Formula	Space group	System	measured	Theory	Remark	Result
SrIn2O4	Pnma	Li on Sr's site	-	DD-RSH-CAM	-	transition level above valence band (+1/-1) 1.94 eV; transition level below conduction band (+1/-1) 2.66 eV
wurtzite AlN	-	point defect As_{N}	-	HSE06	As_N can rearrange into a lower defect	transition level above valence band (+3/+2) 0.38 eV; transition level below conduction band (+3/+2) 5.22 eV; transition level above valence band (+2/+1) 0.62 eV; transition level below conduction band (+2/+1) 4.98 eV; transition level above valence band (+1/0) 1.25 eV; transition level below conduction band (+1/0) 4.35 eV
double perovskite Sr2MgUO6	-	point defect Nb_{U}	-	HSE06	-	transition level above valence band (+1/-1) 1.02 eV; transition level below conduction band (+1/-1) 3.01 eV
K2UO4	I4/mmm, tetragonal	point defect Sm_{U}	-	DD-RSH-CAM	4f levels left out	transition level above valence band (0/-1) 2.80 eV; transition level below conduction band (0/-1) 3.41 eV; transition level above valence band (-1/-2) 3.35 eV; transition level below conduction band (-1/-2) 2.86 eV; transition level above valence band (-2/-3) 4.46 eV; transition level below conduction band (-2/-3) 1.76 eV
inverse spinel MgGa2O4	Imma, orthorhombic	point defect Ga_{i}	-	DD-RSH-CAM	-	transition level above valence band (+3/+1) 4.68 eV; transition level below conduction band (+3/+1) 1.46 eV
In2GeS4	Pnma	S on Ge's site	-	HSE06	further charges may be stable	transition level above valence band (+2/0) 0.29 eV; transition level below conduction band (+2/0) 1.00 eV
sinoite (Si2N2O)	-	nearest-neighbor F_{O}–V_{Si} pair	-	PBE0	the host may rearrange around F_O–v_Si(+1); the host may rearrange around F_O–v_Si(0)	transition level above valence band (+1/0) 2.87 eV
Y3InO6	R-3, rhombohedral	point defect In_{i}	-	HSE06	-	transition level above valence band (-2/-3) 4.65 eV; transition level below conduction band (-2/-3) 0.55 eV
orthorhombic Cu2CdGeSe4	-	point defect Cd_{Cu}	-	r2SCAN with HSE06 band edges	-	transition level above valence band (+1/0) 0.93 eV; transition level below conduction band (+1/0) 0.01 eV
ZnGa2S4	P-42m, tetragonal	point defect Ga_{i}	-	HSE06	-	transition level above valence band (+3/+1) 2.03 eV; transition level below conduction band (+3/+1) 1.15 eV; transition level above valence band (+1/0) 2.88 eV; transition level below conduction band (+1/0) 0.29 eV; transition level above valence band (0/-1) 3.07 eV; transition level below conduction band (0/-1) 0.11 eV
3R β-CuSCN	-	point defect Si_{N}	-	r2SCAN with HSE06 band edges	-	transition level above valence band (+1/0) 0.50 eV; transition level below conduction band (+1/0) 2.92 eV; transition level above valence band (0/-1) 1.41 eV; transition level below conduction band (0/-1) 2.01 eV
Y2Mo3O12	Pba2, orthorhombic	point defect Co_{Mo}, site 4c at 0.2 0.51 0.09	-	DD-RSH-CAM	-	transition level above valence band (+1/-1) 1.92 eV; transition level below conduction band (+1/-1) 5.10 eV; transition level above valence band (-1/-2) 4.31 eV; transition level below conduction band (-1/-2) 2.72 eV; transition level above valence band (-2/-3) 4.49 eV; transition level below conduction band (-2/-3) 2.53 eV
α-SnS	Pnma	N on S's site	-	r2SCAN+rVV10 with HSE06 band edges	-	transition level above valence band (0/-1) 0.01 eV; transition level below conduction band (0/-1) 1.17 eV
m-HfO2	-	nearest-neighbor C_{O}–Sr_{Hf} pair	-	HSE06	-	transition level above valence band (-1/-2) 3.64 eV; transition level below conduction band (-1/-2) 2.05 eV; transition level above valence band (-2/-3) 3.98 eV; transition level below conduction band (-2/-3) 1.71 eV; transition level above valence band (-3/-4) 4.22 eV; transition level below conduction band (-3/-4) 1.47 eV
YMo2SbO9	C2/c, monoclinic	point defect Cr_{Mo}, site 8f at 0.25 0.19 0.7	-	DD-RSH-CAM	-	transition level above valence band (0/-1) 2.25 eV; transition level below conduction band (0/-1) 3.21 eV; transition level above valence band (-1/-2) 3.07 eV; transition level below conduction band (-1/-2) 2.38 eV
ordered BaSe0.8S0.2	Immm, orthorhombic	point defect F_{S}	-	r2SCAN+rVV10 with HSE06 band edges	-	transition level above valence band (+1/0) 2.80 eV; transition level below conduction band (+1/0) 0.04 eV
SrMg2As2	P-3m1, trigonal	point defect V_{As}	-	r2SCAN+rVV10 with HSE06 band edges	further charges may be stable	transition level above valence band (+2/+1) 0.31 eV; transition level below conduction band (+2/+1) 1.64 eV; transition level above valence band (+1/0) 1.92 eV; transition level below conduction band (+1/0) 0.03 eV
PbTi2O6	C2/m, monoclinic	point defect Al_{Pb}	-	r2SCAN with HSE06 band edges	-	transition level above valence band (+3/-1) 1.31 eV; transition level below conduction band (+3/-1) 0.92 eV
ordered Ga0.75Al0.25N	Cm, monoclinic	point defect V_{N}, site 2a at 0.44 0 0.77	-	HSE06	-	transition level above valence band (0/-1) 3.45 eV; transition level below conduction band (0/-1) 0.28 eV
BaWO4	P21/c	O vacancy, site 4e at 0.22 0.73 0.55	-	DD-RSH-CAM	further charges may be stable	transition level above valence band (+2/+1) 4.68 eV; transition level below conduction band (+2/+1) 1.86 eV; transition level above valence band (+1/0) 4.72 eV; transition level below conduction band (+1/0) 1.82 eV
ordered Mg0.25Cd0.5Zn0.25Se	I-4, tetragonal	point defect Al_{Mg}	-	DD-RSH-CAM	-	transition level above valence band (+1/0) 2.82 eV; transition level below conduction band (+1/0) 0.03 eV
ferroelectric LiNbO3	R3c	Cr on Li's site	-	HSE06	further charges may be stable	transition level above valence band (+2/+1) 4.51 eV; transition level below conduction band (+2/+1) 0.61 eV
Sr3Al3Ge2SbO14	P321	Sb vacancy	-	HSE06	further charges may be stable	transition level above valence band (+3/+2) 0.49 eV; transition level below conduction band (+3/+2) 4.98 eV; transition level above valence band (+2/+1) 0.98 eV; transition level below conduction band (+2/+1) 4.49 eV; transition level above valence band (+1/-1) 1.87 eV; transition level below conduction band (+1/-1) 3.60 eV
6H-ZnS	-	point defect Fe_{Zn}, site 2b at 1/3 2/3 0.83	ZnS (phase not stated): defect level above the valence band = 1.75 eV (for Fe, single donor (0/+)), defect level above the valence band = 2.01 eV (for Fe, donor (0/+), substitutional on cation site)	r2SCAN with HSE06 band edges	further charges may be stable	transition level above valence band (+1/0) 1.10 eV; transition level below conduction band (+1/0) 2.29 eV; transition level above valence band (0/-1) 2.85 eV; transition level below conduction band (0/-1) 0.54 eV
ScVO2(SeO3)2	P21/c, monoclinic	point defect Sc_{i}	-	r2SCAN with HSE06 band edges	further charges may be stable	transition level above valence band (+3/+1) 2.02 eV; transition level below conduction band (+3/+1) 1.94 eV; transition level above valence band (+1/0) 2.36 eV; transition level below conduction band (+1/0) 1.59 eV
ordered AgIn0.5Ga0.5S2	I-4, tetragonal	point defect N_{S}	-	r2SCAN with HSE06 band edges	-	transition level above valence band (0/-1) 0.76 eV; transition level below conduction band (0/-1) 1.07 eV
Sr5Ge2N6	C2/c, monoclinic	point defect V_{N}, site 8f at 0.22 0.07 0.44	-	r2SCAN with HSE06 band edges	-	transition level above valence band (+3/+2) 0.53 eV; transition level below conduction band (+3/+2) 1.98 eV; transition level above valence band (+2/+1) 0.77 eV; transition level below conduction band (+2/+1) 1.74 eV; transition level above valence band (+1/0) 1.98 eV; transition level below conduction band (+1/0) 0.53 eV
alpha-Al2O3	R-3c	B on Al's site	-	HSE06	further charges may be stable	transition level above valence band (+3/+2) 0.22 eV; transition level below conduction band (+3/+2) 7.88 eV; transition level above valence band (+2/+1) 0.32 eV; transition level below conduction band (+2/+1) 7.78 eV; transition level above valence band (+1/0) 0.96 eV; transition level below conduction band (+1/0) 7.14 eV
Rb2Mg5As4	Cmcm	O on As's site, site 8f at 0 0.27 0.1	-	HSE06	-	transition level above valence band (+1/0) 1.52 eV; transition level below conduction band (+1/0) 0.58 eV; transition level above valence band (0/-1) 1.97 eV; transition level below conduction band (0/-1) 0.13 eV
alpha-ZrW2O8	-	point defect Nb_{Zr}	-	HSE06	-	transition level above valence band (+1/0) 3.67 eV; transition level below conduction band (+1/0) 1.51 eV; transition level above valence band (0/-1) 4.53 eV; transition level below conduction band (0/-1) 0.65 eV
K2Si2O5	Cc, monoclinic	point defect Al_{Si}, site 4a at 0.1 0.27 0.22	-	HSE06	-	transition level above valence band (0/-1) 1.91 eV; transition level below conduction band (0/-1) 4.26 eV
Cs4Mg3H10	Cmce	K on Cs's site, site 8f at 0 0.05 0.36	-	DD-RSH-CAM	further charges may be stable	transition level above valence band (+2/0) 2.10 eV; transition level below conduction band (+2/0) 3.55 eV